## C9H8BrNO2 [P-1]
r²SCAN+rVV10 results
effective mass of holes at an angle of 14° to [10−1]: 0.83 m_e
hole effective mass mh* at 12° from [010]: 2.8 m_e
effective mass of holes at an angle of 25° to [111]: 22 m_e

## monoclinic Cu2V2O7 [C2/m, No. 12]
r2SCAN meta-GGA results
hole effective mass at 17 degrees from the direction perpendicular to the bc plane: 5.7 m_e
effective mass of holes in the b direction: 6.8 m_e
hole band mass in a direction inclined at 17° to [001]: 14 m_e

## BiFeO4 [I41/a]
r²SCAN+U results
hole effective mass mh* in the (001) plane: 10 m_e
hole mass parallel to the c-axis: 2.9 m_e

## Li7Fe5O12 [C2]
r²SCAN+U results
effective mass of holes at an angle of 2° to [101]: 4.5 m_e
effective mass of holes in the b direction: 7.4 m_e
effective hole mass along a direction 20° from the a axis: 12 m_e

## Cu2ZnSiSe4 [I-4]
r2SCAN meta-GGA results
hole effective mass mh* in the (001) plane: 0.96 m_e
hole mass parallel to the c-axis: 0.79 m_e

## monoclinic La2B8O15 [P2/c, No. 13]
r2SCAN meta-GGA results
hole mass parallel to the c-axis: 1.6 m_e
effective mass of holes in the b direction: 12 m_e

## orthorhombic ZnPdP2O7 [Imma, No. 74]
r2SCAN meta-GGA results
m*h,a: 0.29 m_e
hole mass parallel to the c-axis: 11 m_e
effective mass of holes in the b direction: 36 m_e

## monoclinic Ti2VO5 [C2/c, No. 15]
r²SCAN+U results
hole effective mass at 16 degrees from the direction perpendicular to the bc plane: 10 m_e
effective mass of holes in the b direction: 15 m_e
hole band mass in a direction inclined at 16° to [001]: 21 m_e

## monoclinic In4SnS7 [Pc, No. 7]
r²SCAN+rVV10 results
effective mass of holes at an angle of 12° to [10−1]: 1.5 m_e
effective mass of holes in the b direction: 1.9 m_e
effective mass of holes at an angle of 19° to [101]: 5.9 m_e

## triclinic CuSnF6 [P-1, No. 2]
r2SCAN meta-GGA results
effective mass of holes at 21° to the ab-plane normal: 5.3 m_e
m*h,a: 25 m_e

## triclinic C13H14BN3O [P1, No. 1]
r²SCAN+rVV10 results
effective mass of holes at an angle of 18° to [11−1]: 18 m_e

## monoclinic Rb2HfO2(OH)2 [C2/m, No. 12]
r2SCAN meta-GGA results
effective mass of holes in the b direction: 1.2 m_e
hole mass parallel to the c-axis: 2.1 m_e

## Rb3Ca2PuO6 [C2/m]
r2SCAN meta-GGA results
effective mass of holes in the b direction: 8.3 m_e
hole effective mass at 10 degrees from the direction perpendicular to the bc plane: 17 m_e
hole band mass in a direction inclined at 10° to [001]: 43 m_e

## tetragonal K2SrV4O12 [P4/nbm, No. 125]
r2SCAN meta-GGA results
hole effective mass mh* in the (001) plane: 23 m_e
hole mass parallel to the c-axis: 5.1 m_e

## trigonal Rb3Na(SeO3)2 [P-3m1, No. 164]
r2SCAN meta-GGA results
hole effective mass mh* in the (001) plane: 17 m_e
hole mass parallel to the c-axis: 8.7 m_e

## K2NiRh2Se6 [C2/m]
r2SCAN meta-GGA results
effective hole mass along a direction 5° from the a axis: 2.8 m_e
effective mass of holes in the b direction: 3.0 m_e
effective mass of holes at 5° to the ab-plane normal: 15 m_e

## orthorhombic RbSrSb [Pnma, No. 62]
r²SCAN+rVV10 results
m*h,a: 4.0 m_e
hole mass parallel to the c-axis: 4.2 m_e
effective mass of holes in the b direction: 4.3 m_e

## alpha-ZnC2O4·2H2O
r²SCAN+rVV10 results
effective mass of holes in the b direction: 0.60 m_e
effective mass of holes at 7° to the ab-plane normal: 41 m_e

## Bi2CuPdO6 [P21/c]
r2SCAN meta-GGA results
effective mass of holes in the b direction: 1.6 m_e
hole effective mass at 9 degrees from the direction perpendicular to the bc plane: 4.6 m_e
hole band mass in a direction inclined at 9° to [001]: 7.8 m_e

## monoclinic Ag3Mg2RuO6 [C2/m, No. 12]
r2SCAN meta-GGA results
hole band mass in a direction inclined at 11° to [001]: 1.0 m_e
effective mass of holes in the b direction: 2.4 m_e
hole effective mass at 11 degrees from the direction perpendicular to the bc plane: 12 m_e

## triclinic C16H13FO3S [P-1, No. 2]
r²SCAN+rVV10 results
m*h,a: 7.4 m_e
effective mass of holes at 3° to the ab-plane normal: 18 m_e

## hexagonal WMoSeS3 [P-6m2, No. 187]
r²SCAN+rVV10 results
hole effective mass mh* in the (001) plane: 0.69 m_e
hole mass parallel to the c-axis: 1.1 m_e

## orthorhombic LaGdZr2O7 [Imma, No. 74]
r2SCAN meta-GGA results
effective mass of holes in the b direction: 1.9 m_e
hole mass parallel to the c-axis: 2.1 m_e
m*h,a: 2.1 m_e

## monoclinic Au2InGaO6 [C2/c, No. 15]
r2SCAN meta-GGA results
effective mass of holes in the b direction: 0.88 m_e
effective mass of holes at an angle of 11° to [10−1]: 6.2 m_e
effective mass of holes at an angle of 29° to [101]: 20 m_e

## monoclinic ZnSnSbAs [Cc, No. 9]
r²SCAN+rVV10 results
hole band mass in a direction inclined at 13° to [001]: 0.074 m_e
effective mass of holes in the b direction: 0.44 m_e
hole effective mass at 13 degrees from the direction perpendicular to the bc plane: 1.1 m_e

## monoclinic C20H13NO2 [P2_1, No. 4]
r²SCAN+rVV10 results
effective hole mass along a direction 15° from the a axis: 3.6 m_e
effective mass of holes in the b direction: 6.5 m_e
effective mass of holes at 15° to the ab-plane normal: 19 m_e

## rhombohedral Cs4La3YO8 [R-3m, No. 166]
r2SCAN meta-GGA results
hole effective mass mh* in the (001) plane: 1.7 m_e
hole mass parallel to the c-axis: 2.7 m_e

## monoclinic RbTmMo2O8 [C2/c, No. 15]
r2SCAN meta-GGA results
effective mass of holes at an angle of 19° to [101]: 2.5 m_e
effective mass of holes at an angle of 5° to [10−1]: 4.3 m_e
effective mass of holes in the b direction: 38 m_e

## monoclinic KIn3S5 [C2/m, No. 12]
r2SCAN meta-GGA results
effective hole mass along a direction 7° from the a axis: 0.86 m_e
effective mass of holes in the b direction: 1.6 m_e
effective mass of holes at 7° to the ab-plane normal: 5.5 m_e

## Mg3H5F [P2/m]
r2SCAN meta-GGA results
effective mass of holes at an angle of 5° to [10−1]: 1.3 m_e
hole effective mass at 23 degrees from the direction perpendicular to the bc plane: 2.3 m_e
effective mass of holes in the b direction: 5.9 m_e

## trigonal Rb3NaBe2H8 [P-3m1, No. 164]
r2SCAN meta-GGA results
hole effective mass mh* in the (001) plane: 4.2 m_e
hole mass parallel to the c-axis: 0.82 m_e

## La3Co2O9 [Cc]
r²SCAN+U results
hole band mass in a direction inclined at 12° to [001]: 14 m_e
hole effective mass at 12 degrees from the direction perpendicular to the bc plane: 29 m_e
effective mass of holes in the b direction: 38 m_e